At the r2SCAN+SOC level, Ba2Ru2AsP (Imma) shows a mean atomic volume of 28.3 Å³ per atom. At the PBEsol+DMFT level, a thin (10$\bar{1}$0)-oriented layer of Ga$_{2}$MnMg$_{6}$ (thickness ≈ 14 Å, indices referred to the ordered cell) (remark: not the ground state) shows a largest long-lived d-shell local moment in the paramagnetic state of 3.235 μ_B and a largest equal-time local magnetic moment of any d shell of 3.381 μ_B. At the WC level, CrAlLa$_{6}$O$_{2}$ (Fm$\bar{3}$m) (remark: doubtful: it includes the strain energy of another functional's geometry) shows an E$_{form}$ of -1.18 eV/atom. According to HSE06 hybrid DFT, Ge substituting for Si in LaMo2Si2C (P4/mmm) (1 in 8) has a DOS within ~0.4 eV of E$_{F}$ of 0.343 states/eV per atom. According to DFT (PBEsol), the (100) surface of SrNi2Ga2 (P4/nmm) (4.2 Å film) (remark: doubtful) has a DOS within ~0.2 eV of E$_{F}$ of 0.469 states/eV per atom. According to r2SCAN+D3(BJ)-ATM, IrZnF$_{6}$ (R$\bar{3}$) has a maximum atom-resolved spin moment of 0.603 μ_B. According to r2SCAN meta-GGA, a neutral Cd-on-Zn antisite in Mg2CdZnTe4 (Cm) (32-atom cell, from the pure elements) has a formation energy E$_{f}$ of -0.05 eV. At the OFR2 level, Pt$_{\mathrm{i}}$ (q = 0) in Al$_{2}$Pt$_{2}$Ba (P4/nmm) (30-atom supercell, elemental reference states) (remark: doubtful: it includes the strain energy of another functional's geometry) shows a formation energy E$_{f}$ of 0.19 eV.